Computed values

| Formula | Case | Theory | Remark | Result |
|---|---|---|---|---|
| bare W(110) | Mo(C6H6)2 adsorbed on a full inhibitor layer of butanethiol (bound by BuSH → C4H9S* + ½ H2; 6.1 per nm²), 1.48 nm² cell, gas at 10 Pa | transition-state theory on r2SCAN+rVV10 | not checked against measurements; a structure isn't fully relaxed; with estimated vibrations | log10 of the equilibrium fractional coverage of the molecular (non-dissociated) precursor state at 250 °C, ignoring its reactions -8.6 |
| a-HfO2 (6.7 OH/nm²) | HfCl4 adsorbed on a full inhibitor layer of 1,2-ethanedithiol (bound by ethanedithiol + OH* → C2H5S2* + H2O; 3.3 per nm²), 1.19 nm² surface unit cell, gas-phase pressure of 10 Pa | transition-state theory on ωB97M-V//r2SCAN+rVV10 | not checked against measurements; one patch of a glass that a learned potential made; with estimated vibrations | log10 of the equilibrium fractional coverage of the molecular (non-dissociated) precursor state at 250 °C, ignoring its reactions -2.1 |
| clean (111) surface of copper | bis(ethylcyclopentadienyl)ruthenium adsorbed on a full inhibitor layer of butanoic acid (bound by nPrCOOH → C4H7O2* + ½ H2; 6.1 per nm²), 1.48 nm² surface unit cell, gas-phase pressure of 10 Pa | transition-state theory on rev-vdW-DF2//r2SCAN+rVV10 | not checked against measurements; with estimated vibrations | log10 of the equilibrium fractional coverage of the molecular (non-dissociated) precursor state at 250 °C, ignoring its reactions -10.9 |
| clean (0001) surface of ruthenium | bis(cyclopentadienyl)dimethylhafnium adsorbed on a full inhibitor layer of acetylacetone (enol) (bound by Hacac → C5H7O2* + ½ H2; 2.5 per nm²), 1.57 nm² surface unit cell, gas-phase pressure of 10 Pa | transition-state theory on optB88-vdW//r2SCAN+rVV10 | not checked against measurements; with estimated vibrations | log10 of the equilibrium fractional coverage of the molecular (non-dissociated) precursor state at 250 °C, ignoring its reactions -4.2 |
| amorphous WO3 with 4.1 OH per nm² (a model of tungsten's native oxide), carrying the product of O-H* + MoCp2H2 → O-MoH2(C5H5)* + CpH | H2 adsorbed, 1.46 nm² cell, gas at 10 Pa | transition-state theory on rev-vdW-DF2//r2SCAN+rVV10 | not checked against measurements; one patch of a glass that a learned potential made | log10 of the equilibrium fractional coverage of the molecular (non-dissociated) precursor state at 250 °C, ignoring its reactions -8.1 |
| bare Ir(111) | MoO2Cl2 adsorbed on a full inhibitor layer of (dimethylamino)trimethylsilane (bound by SiMe3(NMe2) → SiC5H14N* + ½ H2; 1.9 per nm²), less one molecule per cell,, 1.59 nm² cell, gas at 10 Pa | transition-state theory on optB88-vdW//r2SCAN+rVV10 | not checked against measurements; with estimated vibrations | log10 of the equilibrium fractional coverage of the molecular (non-dissociated) precursor state at 400 °C, ignoring its reactions 0.0 |
| amorphous MoO3, OH coverage 4.1 nm⁻² (native MoOx model) | bis(ethylbenzene)molybdenum adsorbed, 1.46 nm² surface unit cell, gas-phase pressure of 10 Pa | transition-state theory on HSE06-D3(BJ)//r2SCAN+rVV10 | not checked against measurements; one patch of a glass that a learned potential made | log10 of the equilibrium fractional coverage of the molecular (non-dissociated) precursor state at 250 °C, ignoring its reactions 0.0 |
| hydroxylated monoclinic ZrO2(-111), with 4.5 bridging OH per nm², carrying the product of O-H* + MoOF4 → O-MoOF3* + HF | H2 adsorbed, 1.33 nm² cell, gas at 10 Pa | transition-state theory on r2SCAN+rVV10 | not checked against measurements; includes a rearrangement of the surface | log10 of the equilibrium fractional coverage of the molecular (non-dissociated) precursor state at 250 °C, ignoring its reactions -9.1 |
| clean TiN(100) surface | diethylzinc adsorbed on a full inhibitor layer of aniline (bound by aniline → C6H6N* + ½ H2; 4.5 per nm²), less one molecule per cell,, 1.78 nm² surface unit cell, gas-phase pressure of 10 Pa | transition-state theory on rev-vdW-DF2//r2SCAN+rVV10 | not checked against measurements; its electronic state is in doubt; with estimated vibrations | log10 of the equilibrium fractional coverage of the molecular (non-dissociated) precursor state at 250 °C, ignoring its reactions -6.9 |
| amorphous Si3N4 with 4.3 NH2 and 4.3 NH per nm² | dicobalt hexacarbonyl tert-butylacetylene adsorbed, 1.16 nm² cell, gas at 10 Pa | transition-state theory on HSE06-D3(BJ)//r2SCAN+rVV10 | not checked against measurements; a lower, reacted state exists; one patch of a glass that a learned potential made; the slab has a lower form | log10 of the equilibrium fractional coverage of the molecular (non-dissociated) precursor state at 250 °C, ignoring its reactions -5.5 |
| (0001) surface of wurtzite CoO bearing 5.7 bridging OH groups per square nanometre, representing cobalt native oxide | (1-ethyl-1,4-cyclohexadiene)(ethylbenzene)ruthenium adsorbed, 1.40 nm² surface unit cell, gas-phase pressure of 10 Pa | transition-state theory on rev-vdW-DF2//r2SCAN+rVV10 | not checked against measurements; crowded by its periodic images; this method nearly closes the oxide's gap | log10 of the equilibrium fractional coverage of the molecular (non-dissociated) precursor state at 250 °C, ignoring its reactions -7.4 |
| a-SiO2 (4.1 OH/nm²) | dicarbonyl(cyclopentadienyl)(ethyl)ruthenium adsorbed on a full inhibitor layer of acetic acid (bound by AcOH + OH* → C2H3O2* + H2O; 3.4 per nm²), less one molecule per cell,, 1.45 nm² surface unit cell, gas-phase pressure of 10 Pa | transition-state theory on ωB97M-V//r2SCAN+rVV10 | not checked against measurements; one patch of a glass that a learned potential made; the slab has a lower form; with estimated vibrations | log10 of the equilibrium fractional coverage of the molecular (non-dissociated) precursor state at 250 °C, ignoring its reactions -7.2 |
| θ-TaN(0001), with a full layer of NH in the places of the next N | Mo(CO)6 adsorbed, 0.89 nm² cell, gas at 10 Pa | transition-state theory on r2SCAN+rVV10 | not checked against measurements | log10 of the equilibrium fractional coverage of the molecular (non-dissociated) precursor state at 250 °C, ignoring its reactions -8.9 |
| Ru(0001) surface covered by disordered RuO2 with 3.8 OH/nm² (Ru native-oxide model) | bis(ethylcyclopentadienyl)ruthenium adsorbed on a full inhibitor layer of pyridine (bound by pyridine → pyridine*; 1.9 per nm²), 1.57 nm² surface unit cell, gas-phase pressure of 10 Pa | transition-state theory on r2SCAN+rVV10 | not checked against measurements; one patch of a glass that a learned potential made; the reference layer relaxed to a lower form; with estimated vibrations | log10 of the equilibrium fractional coverage of the molecular (non-dissociated) precursor state at 250 °C, ignoring its reactions -4.0 |
| amorphous Al2O3 with 7.2 OH per nm², carrying the product of O-H* + MoOF4 → O-MoOF3* + HF | H2 adsorbed, 1.11 nm² cell, gas at 10 Pa | transition-state theory on ωB97M-V//r2SCAN+rVV10 | not checked against measurements; one patch of a glass that a learned potential made; the slab has a lower form | log10 of the equilibrium fractional coverage of the molecular (non-dissociated) precursor state at 250 °C, ignoring its reactions -7.8 |
| clean (110) surface of molybdenum | MoO2Cl2 adsorbed on a full inhibitor layer of octylphosphonic acid (bound by OctPO3H2 → PC8H18O3* + ½ H2; 5.9 per nm²), 1.54 nm² surface unit cell, gas-phase pressure of 10 Pa | transition-state theory on rev-vdW-DF2//r2SCAN+rVV10 | not checked against measurements; with estimated vibrations | log10 of the equilibrium fractional coverage of the molecular (non-dissociated) precursor state at 400 °C, ignoring its reactions -9.4 |